First-principles data

Compound, Symmetry, Case, Theory, Remark, CBM depth below vacuum [eV]
In3Al2N2P3 (11-20), R3m, 7.6 Å thick film, HSE06, "doubtful: the run may have ended in a false, metastable or unconverged electronic or spin state", 4.23
PbSnSe2, R3m, "sheet, 1 layer", HSE06, doubtful, 4.88
Cu2CdGeSSe3, Cm, "(010) surface, 8.0 Å film", r2SCAN, -, 4.24
yttrium lutetium oxide (YLuO3), R-3, "(0001) slab, 5.0 Å thick film", HSE06, -, 0.98
RhBr3, C2/m, "sheet, 3 layers", HISS, -, 4.26
Hg3S2Te (010), Cc, 13.0 Å thick film, HSE06, -, 4.64
potassium copper antimonide (K5CuSb2), R-3m, "(10-10) slab, 5.1 Å thick film", r2SCAN, -, 1.80
RbNaMgO2, C2/c, "(001) surface, 6.9 Å film", r2SCAN+D3(BJ), -, 1.67
ordered GeS0.5Se0.25Te0.25 (11-20), R3m, 9.8 Å thick film, PBEsol, -, 4.16
CdSiSb2 (110), I-42d, 4.5 Å thick film, HSE06, -, 4.28
chalcopyrite ZnSiSb2 (110), -, 10.7 Å thick film, r2SCAN, -, 4.51
Gd2SCl4 (001), C2/c, 10.3 Å thick film, HISS, -, 3.90
IrSbS (100), Pca21, 12.1 Å thick film, PBEsol, -, 4.78
MgPb4Se5, C2/m, "(100) surface, 12.2 Å film", WC, -, 3.33
ordered Cs0.5Rb0.5SbS2 (100), C2, 7.9 Å thick film, vdW-DF-C09, -, 1.75
TeSe5 (100), C2, 5.3 Å thick film, LDA, -, 5.62
CeO2, -, "(111) film, about 9 Å thick, with S for the outermost O", r2SCAN, -, 6.61
B5P2AsSb2 (100), C2, 7.7 Å thick film, r2SCAN, -, 4.52
Sr2ZnPAs (110), Cmc21, 8.2 Å thick film, HSE06, -, 1.73
ordered AlP0.6As0.2Sb0.2 (11-20), R3m, 8.0 Å thick film, r2SCAN, -, 4.19
InGa5TeSe5, Cm, "atomically thin sheet, 1 monolayer", HSE06+D3, doubtful, 3.58
strontium titanium fluoride (SrTiF6), R-3m, "(11-20) slab, 3.6 Å thick film", PBEsol, -, 4.37
ordered Sn0.8Ge0.2Se (100), I4, 13.9 Å thick film, r2SCAN, -, 3.77
Ba4AsBr5 (100), Immm, 4.9 Å thick film, r2SCAN+rVV10, -, 1.77